Calculated properties

CoIr (P-6m2)
functional: r2SCAN
highest magnetic moment on any atom: 2.16 Bohr magnetons
net magnetization: 1.18 T
Fermi-level spin polarization magnitude: 43 %
FM stabilisation energy against the most favourable competing order: 48 meV per magnetic atom

orthorhombic BaTe2O6 (Cmcm), Sb_Te
functional: r2SCAN, against HSE06's band edges
acceptor transition level relative to the valence band maximum: 1.03 eV
energy separation between the deepest defect level and the nearest band edge: 1.03 eV

trigonal K2Hf3Se6 (P-31m)
functional: r2SCAN
volume per atom: 27.3 A^3/atom

Hf2Si (I4/mcm)
functional: RPBE
remark: +1.59 eV and +1.26 eV on other faces
ΔE_H* − ΔE_Cl* (RPBE): 1.39 eV

cubic PbSi3Te4 (Pm-3m)
functional: r2SCAN+rVV10
formation energy per atom: 0.18 eV/atom

monoclinic Ag2HgGeS4 (Pc)
functional: r2SCAN
theoretical density: 5.53 g/cm^3
E_hull (compound itself excluded from the hull): -9 meV atom⁻¹
cohesive energy of the solid: 3.04 eV/atom
measured: Ag2HgGeS4 (orthorhombic): density = 5.629 g/cm³ (calculated from X-ray cell)

triclinic Te2O3F2 (P-1)
functional: G₀W₀@r2SCAN
theoretical difference between the direct and fundamental G0W0 band gaps without excitonic effects: 0.20 eV

SrCdAl3 (I-4m2)
functional: r2SCAN
formation energy E_f of the most favorable swap defect between two different elements: -0.03 eV

hexagonal La3CdAlS7 (P6_3)
functional: r2SCAN
shear modulus: 28 GPa
Young's modulus E: 72 GPa

hexagonal ErFe2Co3 (P6/mmm)
functional: r2SCAN
shear modulus: 78 GPa
Young's modulus E: 199 GPa

Y5Zr3N8 (R-3m)
functional: r2SCAN
net spin moment: 0.00 μB per atom

trigonal La8Ti8NbSb7O48 (P312)
functional: HSE06
theoretical band gap including spin-orbit coupling: 4.75 eV
theoretical density: 5.47 g/cm^3
E_hull (compound itself excluded from the hull): 1 meV atom⁻¹

Y2PSe (I41/amd)
functional: r2SCAN
proportion of the equilibrium crystal habit covered by {001} faces: 30.2 %

tetragonal PZT 25/75 (Pb4ZrTi3O12) (I4mm)
functional: r2SCAN
elongation of the Wulff shape: 1
percentage of total facet area from the dominant form in the equilibrium morphology: 37 %
weighted surface energy of the Wulff shape: 0.80 J m-2
energy of formation of a 5 nm nanocrystal: -2.483 eV/atom

monoclinic Bi2Ga4S9(101) surface (P2_1/m)
functional: r2SCAN+rVV10
ionization energy: 5.42 eV

orthorhombic Sc2AlB2 (Cmmm)
functional: r2SCAN
theoretical density: 3.41 g/cm^3
E_hull (compound itself excluded from the hull): 42 meV atom⁻¹
cohesive energy of the solid: 5.50 eV/atom
D(EF): 0.26 per eV per atom

tetragonal RaAg2GeS4(001) surface (I-42m)
functional: r2SCAN
ionization energy: 5.31 eV

chalcopyrite BeGeAs2
functional: r2SCAN+rVV10
splitting between the lowest and next conduction bands at the conduction band minimum: 0.17 eV
minimum splitting between the top two valence bands near the VBM: 0.00 eV
hole effective mass in the lightest direction: 0.31 m_0
mh* along the heaviest direction: 0.33 m_0
splitting between the spin-up and spin-down valence band maxima: 0.00 eV
vertical energy spacing from the valence band edge to the next band below: 0.00 eV

MgAuZn2 (I4/mmm), neutral Mg vacancy
functional: PBEsol
M_tot(with vacancy) − M_tot(pristine): 0.00 Bohr magnetons

monoclinic In2Se5 (C2)
functional: the study of doping limits (r2SCAN+rVV10, against HSE06's band edges)
p-type Fermi level limit above Ev: 0.02 eV

Nb36OsSi23 (Pmm2), (110) surface
functional: r2SCAN
surface energy per unit area: 2.21 J m-2

rhombohedral Sc8ZrTi9B36(01-12) surface (R-3m)
functional: r2SCAN
workfunction: 4.04 eV

triclinic In7IrSe20(010) surface (P1)
functional: r2SCAN+rVV10
surface energy per unit area: 0.17 J m-2

monoclinic MgZn3O4(010) surface (Cm)
functional: the study of adsorption in HSE06 (starting from r2SCAN's structures)
adsorption energy E_ads of CO calculated with the HSE06 hybrid functional: -0.44 eV

tetragonal Zr4PdSi(101) surface (P4/mcc)
functional: r2SCAN
surface energy per unit area: 1.87 J m-2

cubic Th4Ru7Sb6 (Im-3m)
functional: r2SCAN
bulk elastic modulus: 152 GPa

Sr8Bi5I (I-4)
functional: r2SCAN
theoretical VBM–CBM gap: 1.12 eV

cubic BaIrAgH6 (F-43m)
functional: r2SCAN
theoretical density: 6.67 g/cm^3
E_hull (compound itself excluded from the hull): 86 meV atom⁻¹
cohesive energy of the solid: 3.26 eV/atom

monoclinic Zr5N2 (C2/c)
functional: r2SCAN
elongation of the Wulff shape: 1.11
flatness of the Wulff polyhedron: 1.02
percentage of total facet area from the dominant form in the equilibrium morphology: 25.2 %
weighted surface energy of the Wulff shape: 1.94 J m-2
energy of formation of a 5 nm nanocrystal: -0.900 eV/atom
Wulff shape sphericity Ψ: 0.95

ScNbN2 (Pnma), neutral N vacancy, N-rich
functional: r2SCAN
E_f: 3.08 eV

orthorhombic Ba3ZnO4 (Pnma)
functional: an optimally tuned hybrid (PBE-based, with a spin-orbit correction)
theoretical direct–fundamental bandgap difference (optimally tuned hybrid functional): 0.00 eV

rhombohedral BiAl(BO3)2 (R-3)
functional: HSEsol
theoretical VBM–CBM gap: 5.56 eV